First-principles data

Ga-on-Si substitution near the SiO₂/polar GaN interfaces, 1.3 Å into the amorphous SiO2 from interface 2, the N face, (000-1), of GaN against SiO2, at a site bonded to 1 N + 3 O, Fermi level at the VBM of GaN, against α-Ga and Si by HSE06 (remark: one site in one model; a hybrid's energy for a metal is a doubtful reference; not checked against measurements) => formation energy, charge state +1 2.67 eV, formation energy, charge state 0 4.23 eV, formation energy, charge state -1 4.95 eV
p(2×2) asymmetric-dimer reconstruction of clean Si(100), Cl atom (in Cl2Si; bonded to Si; one of 2 alike) of the adsorbed product of the step SiCl3* → SiCl2* + Cl* (earlier: Si2Cl6 dissociates at its bond to SiCl3; SiCl3 = trichlorosilyl), coverage 0.85 per nm² by HSE06 ΔSCF on r²SCAN+rVV10 geometries (remark: not checked against measurements; the product may have lower forms) => Cl 2p3/2 core-electron binding energy shift (ΔCEBE) relative to Cl bound to Si in an isolated Si₂Cl₆ molecule -2.29 eV
the reaction MoF5* → MoF4* + F* on Si-terminated Mo3Si(110) precovered with 3.0 N(CH3)2 per nm², 1.35 nm² cell by harmonic transition-state theory on optB88-vdW//rev-vdW-DF2 (remark: the same calculation in rev-vdW-DF2 missed its lab check on clean surfaces' barriers; the layer rearranges into a higher form than its reference, and a lower one may exist; may be too fast, as any rise to the separated fragments isn't counted) => log10 of the forward rate constant in s⁻¹ at 200 °C 10.6, log10 of the forward rate constant in s⁻¹ at 300 °C 11.1, log10 of the forward rate constant in s⁻¹ at 400 °C 11.4, common logarithm of the reaction probability per surface collision from the gas phase at 300 °C, layer blocking not included 0.0
Si2H6 adsorbed on Si-terminated tetragonal MoSi2(112) precovered with 9.7 CO per nm², 1.24 nm² cell by rev-vdW-DF2 (remark: this method missed its lab check on clean surfaces; the surface itself rearranges; the layer has a lower arrangement that the search missed; may include a further rebuilding of the surface) => E_ads (negative if bound) -0.32 eV, change in adsorption energy relative to the clean surface (positive = weaker binding) 0.07 eV
Al(CH3CH(CH2)CH3)2(acac) adsorbed on Al/Cu-terminated θ-CuAl2(101), acac: acetylacetonate by rev-vdW-DF2 => ΔZPVE on adsorption -0.02 eV, adsorbate net charge from Bader charge analysis -1.41 e, ΔΦ_ads at an area of 1.88 nm² per adsorbate -0.23 eV, highest unscaled harmonic adsorbate frequency ω_max 3053 cm⁻¹
O_i in a-In-Zn-O (In:Zn = 1:5), at a site where it rests at charge 0 as a peroxide ion, with O bonded to In at 2.16 Å, In at 2.21 Å, and O bonded to Zn at 1.97 Å, Zn at 2.00 Å by HISS (remark: a learned potential made the glass; not checked against measurements, and a related check on crystals missed; one site in one model; includes a lasting rearrangement of the glass) => (0/2-) thermodynamic transition level below the conduction band edge 1.32 eV
oxygen-deficient antipolar Pbca Hf₀.₅Zr₀.₅O₂ with cation fractions of 6.25% La and 6.25% Gd compensated by vacancies at 3.12% of the oxygen positions, stress-free, one quasi-random Hf14Zr14La2Gd2O62 cell by LDA (remark: not checked against measurements) => energy difference from the polar Pca2_1 phase, E − E(Pca2_1) 0.9 meV per formula unit
Mn-substituted 3C-SiC (F-43m) at a doping level of 1.5×10²¹ atoms/cm³ (3.12% of Si lattice positions), periodic array of neutral dopants, at the undoped r2SCAN lattice, no spin-orbit coupling by HSE06 on r²SCAN geometries (remark: not checked against measurements; the conduction band edge is ill-defined) => lowest majority-spin CBM sublevel shift (doped minus undoped) -0.530 eV, spectral weight of the lowest sublevel of the split conduction band edge (majority spin) 25 %, doping-induced shift of the second-lowest majority-spin CBM sublevel 0.359 eV, spectral weight of the second-lowest component of the split conduction band edge, spin majority 70 %
(0001) face of bare ruthenium, ordered monolayer of the amine C18H39N (R-NH2 → RNH2*, R = octadecyl), 5.29 molecules per nm², 1 per cell by BEEF-vdW on rev-vdW-DF2 geometries (remark: this kind of calculation missed its lab check; such changes were mostly too negative) => work function shift relative to the uncoated surface -3.12 eV
elementary step Al(CH₃)₃* → Al(CH₃)₂* + CH₃* on IrAl(110) (Al/Ir termination) precovered with 2.9 PF₃ per nm², 1.02 nm² cell by optB88-vdW//rev-vdW-DF2 (remark: the same calculation in rev-vdW-DF2 missed its lab check on clean surfaces' barriers; no saddle, as the path falls straight to the products) => top of the proposed energy profile, with the gas-phase reactant as the zero of energy -1.28 eV
clean α-Al₂O₃(0001), surface Al atom (bonded to 3 O, and to F of the adsorbate; 0.3 Å above the adsorbate-free surface's top heavy atom; one of 3 alike) beside intact adsorbed TaF5, coverage 0.73 per nm² by r²SCAN on r²SCAN+rVV10 geometries => ground-state partial charge on Al from Bader analysis 2.49 e, QTAIM charge of Al in the presence of the core hole, including the hole's charge 2.98 e, initial-state Al 2p3/2 CLS range over like atoms (max − min) 0.15 eV
hafnon (HfSiO₄), Asᵢ migration, path: the lowest for long-range travel, charge +3 by HSE06 (remark: not checked against measurements) => migration energy barrier 1.49 eV
amorphous phase of In-Ga-Zn-O with 1:3:6 cation stoichiometry, O vacancy holding one H (charge 0; as H on metal; the missing O was bonded to 1 Ga and 3 Zn; nearest metals Zn at 1.8 Å, Zn at 2.0 Å, Ga at 2.2 Å, Zn at 2.5 Å and Zn at 3.2 Å) by r²SCAN (remark: not checked against measurements; a learned potential made the glass; this form is never the stable one in HSE06) => standard deviation σ of the entire In, Ga and H hyperfine pattern in ESR 89.9 mT, standard deviation of the complete electron paramagnetic resonance line shape from hyperfine coupling to all indium, gallium and hydrogen nuclei but the single largest contributor 10.0 mT, participation ratio (PR) of the spin density as a fraction of a roughly 150-atom cell 0.043
interstitial H in amorphous In-W oxide (In:W = 14:1) by HSE06 (relaxed in HSE06) (remark: a learned potential made the glass; not checked against measurements; some of its traps are shallow in r2SCAN, and may ionise in a larger cell) => standard deviation across sites of the energy of a hydroxyl next to two trapped electrons relative to the hydride in charge state -1 0.37 eV
Mo_5 on clean β-Si₃N₄(0001), lowest form found, unreacted with the surface by r²SCAN+rVV10 (remark: this method missed its lab check; the intact adatom is only metastable; the surface is metastable, as it has a lower form; the flat form isn't level) => energy per atom to break the cluster up completely into isolated adatoms on the surface -0.18 eV
symmetric Σ5 [001] tilt grain boundary on the (210) plane of CsCl-type NiAl containing Si in place of Al, 2.73 solute atoms per nm² by LAK + Landauer transport (remark: the same calculation in r2SCAN missed its lab check on pure metals' clean boundaries; may not be converged) => solute-induced increase in specific grain boundary resistance 0.061 fΩ m², area-normalized resistance 0.912 fΩ m², mean electron reflection probability 48.1 %, area-normalized Landauer conductance 0.5271 ×10¹⁵ S/m²
TiSi (Pnma, No. 62), nickel diffusing by the vacancy mechanism, on Si's site, paired with a vacancy of Si, axes b < c < a by optB86b-vdW on r²SCAN geometries (remark: the same calculation in r2SCAN missed its lab check; an upper bound) => extrinsic diffusion activation energy (fixed vacancy concentration) 2.57 eV
Si2N2O (Cmc21), interstitial Ca, in the lowest form on its migration path by r²SCAN (remark: not checked against measurements) => lowest principal value of the force dipole tensor at defect charge q = +2, Fermi level at the top of the valence band (positive when it dilates the crystal) -3.3 eV, elastic dipole P_mid (intermediate eigenvalue, positive for outward expansion of the crystal), charge +2, E_F = VBM -1.7 eV, largest eigenvalue of the defect force-dipole tensor at charge +2, with the Fermi level at the valence band edge (positive when the defect expands the lattice) 4.6 eV
monoclinic ZrO₂ (P2₁/c, No. 14), germanium–magnesium defect pair (Ge_Zr–Mg_Zr), charge -1, spin 1/2, about C1 symmetry, nucleus: Zr with 7 O at 2.05 to 2.31 Å, 3.64 Å from the atom with the most spin by r²SCAN on HSE06 geometries (remark: this charge is never the stable one; the isotropic part is numerically unsure by about 3 MHz; the isotropic part lacks core polarization; in a test radical the isotropic part was over 25% off the all-electron value) => isotropic hyperfine parameter a for zirconium-91 3.55 MHz
CH₂ adsorbed on the α-cristobalite SiO₂ (101) surface with 2.4 OSiMe3 nm⁻² and 2.4 OH nm⁻², coverage 0.61 per nm², intact by ωB97M-V//r²SCAN+rVV10 (remark: not checked against measurements; distant slab atoms move, so it may depend on the cell's size; one of several forms of this termination; at best metastable, as a reacted form is lower in r2SCAN+rVV10) => adsorption energy E_ads (negative = exothermic) -0.25 eV
GaEt3 adsorbed on hydroxylated monoclinic HfO2(001), with 7.6 bridging OH per nm², coverage 0.95 per nm², intact by r²SCAN+rVV10 => shortest Ga_ads–O_surf bond distance 2.08 angstrom, largest Ga-C bond length change, adsorbed minus free molecule 0.033 angstrom
interstitial O atom in the vicinity of the a-La₂O₃/a-SiO₂ interface, 3.3 Å into the amorphous La2O3 from interface 1, bonded to 3 La + 1 O at charge 0, bonded to 4 La at charge -2, Fermi level at the VBM of amorphous La2O3, against O2 molecules by HSE06 (remark: one site in one model; not checked against measurements) => formation energy, charge state 0 -0.40 eV
vapor-phase conversion of MoO₂Cl₂ and GeH₄ into MoH(O)₂Cl and GeH₃Cl by exchange of ligands by transition-state theory with Eckart tunneling on PBE0-D3(BJ)//ωB97X-D3(BJ) (remark: not checked against measurements) => base-10 logarithm of the limiting high-pressure rate constant k_∞ in cm³ molecule⁻¹ s⁻¹ at 100 °C -29.6, base-10 logarithm of the limiting high-pressure rate constant k_∞ in cm³ molecule⁻¹ s⁻¹ at 200 °C -26.1, base-10 logarithm of the limiting high-pressure rate constant k_∞ in cm³ molecule⁻¹ s⁻¹ at 300 °C -23.8, base-10 logarithm of the limiting high-pressure rate constant k_∞ in cm³ molecule⁻¹ s⁻¹ at 400 °C -22.2
CuZn (Pm3̄m, No. 221), in tension along [100], other stresses relaxed by RPBE (remark: not checked against measurements; so low a stress is rough, and there may be a later peak) => engineering strain corresponding to the ideal tensile strength 3.1 %
Nb₂N (P3̄1m, No. 162), calcium diffusing by the vacancy mechanism, on Nb's site, paired with a vacancy of Nb by optB86b-vdW on r²SCAN geometries (remark: the same calculation in r2SCAN missed its lab check) => extrinsic diffusion activation energy (fixed vacancy concentration) 3.14 eV
hydrated F⁻ and NH₄⁺ cleaving the Ge-Ge bond of GeH(GeH₃)(OH)-GeH₃, a cluster model of Ge, 3 further explicit waters, etchant at 1 mol/L, its parts already together, direct path with no adduct by PBE0-D3(BJ)/SMD//B3LYP-D4 (remark: this method missed its lab check) => Gibbs free energy of the reactant complex relative to the separated reactants at 25 °C 15.4 kJ/mol, ΔG(TS1) vs. separated reactants (Ge-F forms, Ge-Ge breaks, 25 °C) 112.5 kJ/mol, Gibbs energy of the first intermediate relative to the separated reactants, with the bond broken and a new group on the center, 25 °C 110.5 kJ/mol, Gibbs energy of the 2nd intermediate with respect to the infinitely separated reactants at 25 °C (bond ruptured, new group attached to the centre) 119.8 kJ/mol, Gibbs free energy of TS3 (H transfer) relative to the separated reactants at 25 °C 128.8 kJ/mol, relative free energy of the product complex (PC) at 25 °C, with the sum of the isolated reactants set to zero 45.5 kJ/mol
clean (100) surface of copper, Mg atom (in C5H5Mg; bonded to 5 C, and to 4 Cu of the surface) of reacted MgCp2 (split into C5H5Mg (on Cu) and C5H5 (on Cu)), coverage 0.99 per nm² by RPBE ΔSCF on r²SCAN+rVV10 geometries (remark: its lab check passed, but had no case like this; its calibration, in a metal, may not carry over; other products may be lower) => Mg 2p3/2 core-level binding energy (CLBE, Fermi-level reference, aligned to one measured peak) 49.86 eV
reaction Ni(CH2CHCH2)(Cp)* → Ni(Cp)* + CH2CHCH2* on Si-terminated NiSi2(111) precovered with 5.2 CH2CHCH2 per nm², 1.15 nm² cell by harmonic transition-state theory on optB88-vdW//rev-vdW-DF2 (remark: the same calculation in rev-vdW-DF2 missed its lab check on clean surfaces' barriers; the surface itself rearranges; the layer rearranges into a lower form than its reference; the barrier may be too high, as the path starts above the reactants' lowest state; counts from the reactant's rearranged layer; the top may be too high, as its layer is in a higher form than the reactant's; the search may have missed a lower arrangement of the layer; the path may rise further; a lower path may have been missed; only an estimate, as no saddle converged; may be too fast, as any rise to the separated fragments isn't counted) => log10 of the forward rate constant in s⁻¹ at 200 °C -29.9, log10 of the forward rate constant in s⁻¹ at 300 °C -22.7, log10 of the forward rate constant in s⁻¹ at 400 °C -17.7
ZnO, gallium–sodium defect pair (Ga_Zn–Na_Zn), charge 0, C1 symmetry, local vibrational mode: the 2nd highest of 3 found about its light atoms, mostly of atoms other than the defect's Na by PBEsol at r²SCAN's lattice (remark: its lab check passed, but had no case like this; the defect has a further local mode, which wasn't calculated; may lie within the host's longitudinal optical band) => vibrational frequency in the harmonic approximation 578 cm⁻¹
interstitial H near the interface of Si2N2O on Si(001), 1.0 Å into the Si from interface 1, bonded to 1 Si at charge +1, bonded to 1 Si at charge -1, Fermi level at the VBM of Si, against H2 molecules by HISS (remark: one site in one model; its depth differs with its charge; not checked against measurements) => formation energy, charge state -1 2.42 eV
GeSe glass, reaction Ge-Se + HCl → Ge-Cl + H-Se of one molecule with one Ge-Se bond, at one 2.41 Å bond picked for a low transition state, with the attacked Ge bonded to 1 Se and 3 Ge, and the leaving Se to 2 Ge at an angle of 113° to the bond, in the product by r²SCAN+rVV10 (remark: a learned potential made the glass; the attacked bond doesn't fully break) => net atomic charge on the attacked Ge (Bader) 0.64 e, net Bader charge on the departing Se -0.24 e, Bader charge on the Cl atom of the molecule -0.60 e, Bader charge of the transferred hydrogen 0.01 e
β-Ga₂O₃, iron–germanium defect pair (Fe_Ga–Ge_Ga), in its lowest form at each charge by HSE06 (remark: the pair may not be bound; the supercell may bias an open shell's anisotropy; not checked against measurements) => (+2/+1) charge transition level above the VBM at -1.5% hydrostatic volume change 0.408 eV, (+2/+1) charge transition level above the VBM at +1.5% hydrostatic volume change 0.329 eV, Fermi level above E_V at which the stable charge state changes between +2 and +1, with -2% biaxial strain in the (001) plane 0.474 eV, Fermi level above E_V at which the stable charge state changes between +2 and +1, with +2% biaxial strain in the (001) plane 0.178 eV, ε(+2/+1) − E_VBM under [100] uniaxial stress at -1% strain 0.410 eV, ε(+2/+1) − E_VBM under [100] uniaxial stress at +1% strain 0.325 eV